Cu₂GaTe₃ (space group Imm2)
functional: r2SCAN+rVV10
shear modulus G: 21 GPa
Young's modulus E: 56 GPa

CuZn₃₅O₃₆ (space group P3m1)
functional: HSE06
calculated band gap Eg: 2.4 eV

copper barium tin sulfide (space group P3₁21), (10-14) surface plane
functional: r2SCAN
E_surf: 0.5 J m⁻²

MgCd₇Te₈ (space group F-43m), Ga atom occupying a Cd lattice site (Ga_Cd)
functional: the study of a defect in HSE06 (with r2SCAN+rVV10's lattice and size correction)
donor level below the CBM (HSE06): 0.03 eV
HSE06 energy separation between the deepest defect level and the nearest band edge: 0.03 eV

B20 RuGe (space group P213), (100) surface
functional: r2SCAN
work function φ: 4.6 eV

scheelite-type praseodymium(III) arsenate
functional: HSE06
remark: 4f levels left out
calculated minimum direct band gap: 6.22 eV
calculated electronic band gap Eg with SOC included: 6.21 eV

L12 scandium trialuminide, (111) surface plane
functional: r2SCAN
work function φ: 4.4 eV

Hg₈Zn₃FeTe₁₂ (space group P1)
functional: r2SCANh
calculated band gap Eg: 0.8 eV

AlC₃NS₂Cl₅ (space group P-1), B atom occupying a C lattice site (B_C)
functional: r2SCAN+rVV10, against HSE06's band edges
depth of the deepest CTL from the closest band edge: 0.16 eV
donor energy level below the bottom of the conduction band: 1.24 eV

KAg₃Mn(CN)₆ (space group P312)
functional: r2SCAN
shear modulus G: 8 GPa
Young's modulus E: 22 GPa

Ti2GaN (space group P63/mmc), (10-10) surface
functional: RPBE
O adsorption energy (RPBE): -1.70 eV
RPBE adsorption energy of CO: -1.01 eV
relative adsorption energy Ead(O) − Ead(CO) at the RPBE level: -0.69 eV

Ag2Au2In (space group C2/c), (010) surface
functional: r2SCAN
E_surf: 0.8 J m⁻²

ThRuSi₃ (space group I4mm), (100) surface plane
functional: r2SCAN
E_surf: 1.5 J m⁻²

ilmenite nickel titanium oxide
functional: r2SCAN
mass per unit volume: 5.13 g/cm³
energy relative to competing phases: -7 meV atom⁻¹
cohesive energy per atom: 6.05 eV per atom
experiment: density = 5.08 g/cm³

BaS₄O₁₃ (space group C2/c)
functional: an optimally tuned hybrid with spin-orbit coupling
calculated band gap Eg: 9.5 eV

Fe₄Co₅Ge (space group C2/m)
functional: r2SCAN
E_f: -0.2 eV per atom